{"compound": "initially bare TiN (100) (1.4 nm⁻² N → O)", "system": "0.71 nm² surface cell", "method": "r2SCAN+rVV10", "avg. Bader partial charge, added O on 5 Ti [e]": -1.44, "mean length of the O-Ti bonds formed by added O with Ti coordination number 5 [Å]": 2.207}
{"compound": "intrinsic stacking fault on (1 1 1) with displacement vector 1/6[1 1 -2] in fcc Al", "method": "PBEsol", "remark": "not checked against measurements", "stacking fault energy [J/m²]": 0.122}
{"compound": "reduced-density amorphous InGaZnO₄ (ρ = 5.53 g cm⁻³)", "system": "metal with a share of the trapped electrons at an O vacancy holding one H (charge -1; with two electrons trapped on metals)", "method": "HSE06 ΔSCF on r2SCAN geometries", "remark": "not checked against measurements; a learned potential made the glass; some sites may ionize in a larger cell; some sites aren't minima in HSE06; some sites include a lasting rearrangement of the glass; most sites are probably less stable than at charge +1", "intersite spread in the chemical shift of the In 3d photoelectron binding energy (1σ, restricted to the 26 sites where that atom is In) [eV]": 0.32, "intersite spread in the chemical shift of the Zn 2p photoelectron binding energy (1σ, restricted to the 10 sites where that atom is Zn) [eV]": 0.46}
{"compound": "non-crystalline AlOF", "system": "reaction Al(HCOO)2* + F* + HCOOH(g) → Al(HCOO)3* + HF(g) at a top Al atom (originally bonded to 4 F and 2 O), restructured surface, 1.39 nm² supercell", "method": "rev-vdW-DF2//r2SCAN+rVV10", "remark": "not checked against measurements; a state may be metastable; one site of one small amorphous model", "ligand-uptake reaction energy [eV]": 0.73}
{"compound": "α-Al2O3", "space_group": "R-3c", "system": "Ru on Al's site, net spin 1 μB at charge -2 and 2 μB at charge -3, in a metastable form at charge -2", "method": "r2SCAN", "remark": "one charge is never the lowest (negative U); the carrier changes its orbital on the way; from an extrapolated curve; such barriers missed their lab check, and real ones can be far lower", "non-radiative electron-capture barrier by Marcus theory, starting from charge state -2 [eV]": 0.14}
{"compound": "non-crystalline TiO₂", "system": "reaction Ti-O + H2 → Ti-H + H-O of one molecule with one Ti-O bond, one representative bond of length 2.22 Å between the attacked Ti (bound to 6 O) and the departing O (bound to 4 Ti, at 101°, 109° and 141° to the bond)", "method": "r2SCAN on r2SCAN+rVV10 geometries", "remark": "barely checked against measurements; a learned potential made the glass; other bonds change too; probably about 0.2 eV too low, to judge by coupled cluster on molecules; the search is unsure in glasses with a metal; reducing the cations instead may be far more favourable", "activation energy relative to the molecule's lowest-energy state next to the bond [eV]": 1.80}
{"compound": "bare β-Si3N4(0001)", "system": "Hf atom (bonded to 9 N of the surface) of the adsorbed product of the step HfCl3* → HfCl2* + Cl* (earlier: HfCl4 dissociates at its bond to Cl), coverage 0.67 per nm²", "method": "r2SCAN on r2SCAN+rVV10 geometries", "remark": "the surface is metastable, as it has a lower form; the product may have lower forms", "ground-state partial charge on Hf from Bader analysis [e]": 2.34}
{"compound": "α-quartz SiO₂(0001) surface with a geminal silanol density of 9.7 nm⁻²", "system": "ordered monolayer of the aminosilane C16H34F3NSi (O-H* + R-SiMe2(NMe2) → O-SiMe2R* + HNMe2, R = 12,12,12-trifluorododecyl), 3.25 molecules/nm², 2 per cell", "method": "r2SCAN+rVV10 on rev-vdW-DF2 geometries", "remark": "this kind of calculation missed its lab check; such changes were mostly too negative", "coating-induced vacuum level shift without band bending [eV]": 0.29}
{"compound": "tetragonal (P42/nmc) ZrO2 with Al on 3.12% of the cation sites, Sc on 3.12% of the cation sites and compensating vacancies on 1.56% of the O sites", "system": "stress-free, one quasi-random Zr30AlScO63 cell", "method": "r2SCAN+rVV10", "average QTAIM atomic charge of Al [e]": 2.58, "average QTAIM atomic charge of Zr [e]": 2.69, "average QTAIM atomic charge of Sc [e]": 2.12, "average QTAIM atomic charge of O [e]": -1.36}
{"compound": "H₂(ads) → 2 H(ads) on Mo(110) with 7.1 preadsorbed F atoms per nm²", "system": "surface cell area 1.12 nm²", "method": "harmonic transition-state theory on optB88-vdW//rev-vdW-DF2", "remark": "the same calculation in rev-vdW-DF2 missed its lab check on clean surfaces' barriers; the saddle has no imaginary mode on a rigid slab; the saddle is mainly another motion than the bond's breaking", "log10 of the reverse rate constant in s⁻¹ at 300 °C, per site at unit coverages": 5.9, "log10 γ (reaction probability per gas-phase collision with the surface, no blocking by the layer, 300 °C)": -2.6}
{"compound": "diamond-cubic Ge", "space_group": "Fd-3m", "system": "vacancy of Ge next to a vacancy of Ge, at the measured lattice, charge -1, spin 1/2, about Cs symmetry, nucleus: Ge with 4 Ge at 2.45 to 2.50 Å, 2.5 Å from the atom with the most spin, mean of 2 alike, the higher in isotropic coupling's size of 2 such", "method": "PBEsol on HSE06 geometries", "remark": "this charge is never the stable one; another electronic state than HSE06's; may be spin-contaminated; the isotropic part lacks core polarization", "a_iso(⁷³Ge) [MHz]": -11.2, "⁷³Ge axial hyperfine parameter b (defined by A∥ = a + 2b) [MHz]": -1.99}
{"compound": "diamond cubic Si", "system": "interstitial C atom adjacent to As on a lattice site (Cᵢ–As_Si), μ_tot(q = +1) = 0 μB, μ_tot(q = 0) = 1 μB, q = 0 in a metastable atomic configuration", "method": "HISS", "remark": "such values missed their lab check", "full width at half maximum of the emission band at 0 K for electron capture at charge +1 [eV]": 0.05, "full width at half maximum of the emission band at 0 K for hole capture at charge 0 [eV]": 0.16}
{"compound": "non-crystalline In–Ga–Zn oxide with [In]:[Ga]:[Zn] = 5:1:6", "system": "Zn atom (bonded to 4 O at 1.90 to 2.16 Å), quenched structure 2, no defects", "method": "r2SCAN", "remark": "such values missed their lab check; a learned potential made the glass; the sign means little, as η is near 1", "⁶⁷Zn quadrupole coupling C_Q (eQV_zz/h) [MHz]": -23.2, "quadrupolar asymmetry parameter η_Q": 0.97}
{"compound": "wurtzite GaN", "space_group": "P6₃mc, hexagonal", "system": "Na-on-Ga substitution (Na_Ga), charge 0, spin 1, about Cs symmetry, nucleus: Na with 4 N at 2.18 to 2.25 Å, part of the defect, 2.25 Å from the atom with the most spin", "method": "PBEsol on HSE06 geometries", "²³Na NQCC [MHz]": -3.59, "net spin within the atom's Voronoi cell [electrons]": 0.038}
{"compound": "atomic H adsorbed on Al-terminated RuAl(100) precovered with 1.9 tmm per nm²", "system": "1.07 nm² cell, tmm: trimethylenemethane", "method": "r2SCAN+rVV10//rev-vdW-DF2", "remark": "the same calculation in rev-vdW-DF2 missed its lab check on clean surfaces", "energy of formation from H₂(g) [eV]": -0.11, "adsorption energy difference from the bare surface (positive if weaker) [eV]": -0.01}
{"compound": "gaseous MoO(OH)2", "system": "name: dihydroxooxomolybdenum", "method": "ωB97X-D3(BJ)", "remark": "a ground state's spin is unsure", "shortest center-to-ligand Mo-O distance [Å]": 1.662, "maximum centre-to-ligand Mo–O distance [Å]": 1.904, "smallest O–Mo–O valence angle [°]": 113, "maximum O–Mo–O valence angle [°]": 125}
{"compound": "unimolecular decomposition of AuCl₂(g) to AuCl(g) and Cl(g)", "method": "PBE0-D3(BJ)//ωB97X-D3(BJ)", "remark": "not checked against measurements", "bond dissociation energy at 0 K [eV]": 2.65}
{"compound": "aqueous conversion of [NiCl3(H2O)3]⁻ (octahedral, triplet) to [NiCl3(H2O)]⁻ (tetrahedral, triplet)", "system": "balanced with H2O(l)", "method": "PBE0-D3(BJ)/SMD//B3LYP-D4 with no outer waters", "remark": "not checked against measurements", "standard Gibbs free energy change at 25 °C [kJ/mol]": 1.2}
{"compound": "3C-SiC", "system": "K-on-Si substitution (K_Si), charge state +1, 2 unpaired electrons, free-carrier scattering neglected, defect concentration 1 × 10²⁰ cm⁻³", "method": "r2SCAN + T-matrix and Boltzmann transport", "remark": "this method missed its lab check on dopants that give free carriers; the defect's scattering is probably a little low; leaves out scattering by the defect's spin or reorientation", "avg. phonon-defect scattering rate (ΔIFC only, f = 2 THz) [ns⁻¹]": 0.85, "avg. phonon-defect scattering rate (ΔIFC only, f = 3 THz) [ns⁻¹]": 6.0, "avg. phonon-defect scattering rate (ΔIFC only, f = 4 THz) [ns⁻¹]": 41, "avg. phonon-defect scattering rate (ΔIFC only, f = 6 THz) [ns⁻¹]": 250, "avg. phonon-defect scattering rate (ΔIFC only, f = 8 THz) [ns⁻¹]": 130, "avg. phonon-defect scattering rate (ΔIFC only, f = 12 THz) [ns⁻¹]": 94}
{"compound": "adsorbed CH₂CHCCH on Al/Rh-terminated RhAl(110)", "method": "r2SCAN+rVV10//rev-vdW-DF2", "remark": "the same calculation in rev-vdW-DF2 missed its lab check", "surface binding energy of the adsorbate, E_b (negative if bound) [eV]": -2.68, "energy of formation from CH₄(g) and H₂(g) [eV]": 4.95}
{"compound": "Ti(N(CH3)2)2Cp adsorbed on Si-terminated C49-TiSi2(021) (axes a < c < b)", "method": "optB88-vdW//rev-vdW-DF2", "remark": "the same calculation in rev-vdW-DF2 missed its lab check; some starts fell apart, so it may be short-lived", "ΔE_f [Ti(s), CH₄(g), NH₃(g), H₂(g) reference] [eV]": 5.72}
{"compound": "an isolated pair of neutral Zn and Sn atoms", "system": "lowest electronic state found, relative to the separate atoms", "method": "scalar-relativistic PBE0", "remark": "not checked against measurements", "interaction potential at an internuclear distance of 0.3 Å [eV]": 9239.6, "interaction potential at an internuclear distance of 0.35 Å [eV]": 6194.5, "interaction potential at an internuclear distance of 0.4 Å [eV]": 4346.4, "interaction potential at an internuclear distance of 0.45 Å [eV]": 3108.4, "interaction potential at an internuclear distance of 0.5 Å [eV]": 2210.4, "interaction potential at an internuclear distance of 0.6 Å [eV]": 1188.7}
{"compound": "gaseous TaMe3", "method": "PBE0-D3(BJ)", "remark": "a ground state's spin is unsure", "r_min(Ta–C), centre to ligand [Å]": 2.103, "longest tantalum-carbon distance from centre to ligand [Å]": 2.116, "IAO atomic charge at the Ta center [e]": 1.01, "Bader charge of the central Ta atom [e]": 1.55}
{"compound": "intermediate in the aqueous cleavage of the Si-O bond of Si(OH)-O at a bridgehead of the cage Si(OSiH2O)3SiH (a cluster model of SiO2) by water", "system": "3 further explicit waters, in pure water, associative path; at this point: adduct", "method": "ωB97M-V/SMD//B3LYP-D4", "WBI of the Si–O bond to the leaving group": 0.58, "central Si atomic charge (IAO) [e]": 1.87, "IAO charge on the leaving O [e]": -1.02}
{"compound": "SiH2 adsorbed on bare CoSi2(111), ending in a Si-Co-Si trilayer", "system": "coverage 0.91 per nm², intact", "method": "vdW-DF2", "remark": "not checked against measurements", "adsorption energy, negative when adsorption is favourable [eV]": -2.60}
{"compound": "non-crystalline In–Ga–Zn oxide with [In]:[Ga]:[Zn] = 1:2:1", "system": "O atom (bonded to 2 In, 1 Ga and 1 Zn; 2.74 Å from the defect) at an O vacancy holding two H (charge 0; as two H on metals; the missing O was bonded to 3 In; nearest metals In at 2.1 Å, In at 2.1 Å, In at 2.1 Å, Ga at 3.2 Å and Zn at 3.7 Å)", "method": "HSE06 on r2SCAN geometries", "remark": "such values missed their lab check; a learned potential made the glass", "¹⁷O NMR quadrupolar coupling parameter C_Q [MHz]": -2.42}
{"compound": "bare Cu(111)", "system": "ordered monolayer of the thiol C11H24OS (R-SH → RS* + ½ H2, R = 11-hydroxyundecyl), 3.64 molecules per nm², 1 per cell", "method": "BEEF-vdW on rev-vdW-DF2 geometries", "remark": "not checked against measurements", "work function of the surface without the monolayer [eV]": 4.99}
{"compound": "hafnon (HfSiO₄)", "system": "F-on-O substitution adjacent to a B-on-Si substitution (F_O–B_Si), charge 0, Cs symmetry, local vibrational mode: the 2nd highest of 3", "method": "r2SCAN", "remark": "its lab check passed, but had no case like this; may lie within the host's longitudinal optical band", "¹¹B→¹⁰B isotope shift of the harmonic frequency for the defect's B atom [1/cm]": 30.3}
{"compound": "self-trapped holes (a peroxide at charge +2) in amorphous In-Ga-Zn oxide (In:Ga:Zn = 2:1:2)", "system": "on atoms within a few Å of an O site at the top of the valence band, originally bonded to Ga at 1.90 Å, Zn at 1.94 Å, Zn at 2.04 Å, In at 2.11 Å, Fermi level at the conduction band minimum, against the perfect film", "method": "DD-PBE0", "remark": "a learned potential made the glass; not checked against measurements, and a related check on crystals missed; a single hole may be bound too weakly; one site in one model; includes a lasting rearrangement of the glass", "ΔE_f (charge +1) [eV]": 2.30}
{"compound": "gas-phase reaction Sr(NMe2)2 → Sr(NMe2) + NMe2", "method": "r2SCAN-D4//PBE0-D3(BJ)", "remark": "not checked against measurements", "bond dissociation enthalpy at 298 K [kJ/mol]": 228.9}
{"compound": "Re segregant at the N-terminated Mo(110)/WC-type TaN(0001) coincidence interface", "system": "areal solute density 1/1.05 nm⁻², commensurate 15:14 surface cells, θ = 0.4°, ε(TaN) = 1.4%, -0.7%", "method": "RPBE", "remark": "not checked against measurements; an idealized interface, with no sites tried inside the TaN", "E_seg,min (from a bulk Mo substitutional site, negative if bound) [eV]": -0.27}
{"compound": "clean GaAs(110)", "system": "Ga atom (in C2H6Ga; bonded to 2 C, and to As of the surface) of reacted GaMe3 (split into C2H6Ga (on As) and CH3 (on Ga)), surface concentration Γ = 0.74 nm⁻²", "method": "r2SCAN+rVV10", "remark": "other products may be lower", "smallest bonded Ga–C distance [Å]": 1.95, "d_max(Ga–C) [Å]": 1.96, "length of the Ga-As bond to the substrate [Å]": 2.43, "height relative to the topmost heavy atom of the surface before adsorption [Å]": 1.3}